According to r2SCAN+rVV10, SiBr4 adsorbate on the clean (0001) surface of ruthenium (non-dissociative adsorption, θ = 0.99 nm⁻²) (remark: at best metastable, as a reacted form is lower in r2SCAN+rVV10) has a net Bader charge of the adsorbate of -0.13 e and a change in work function on adsorption (ΔΦ) of -1.00 eV. At the r2SCAN meta-GGA level, Ti on an interstitial site at the Shockley partial with a 30° angle between Burgers vector and dislocation line in cubic silicon (Si) (No. 227) (Burgers vector 1/6⟨112⟩, line along ⟨110⟩, glide plane (111), core structure: glide set, with its core atoms paired along the line, one defect per 15.4 Å of line) (remark: not checked against measurements) shows a core-site defect level (+1/0) above bulk Ev of 0.61 eV and an ε(+1/0) − E_VBM in the bulk of 0.69 eV.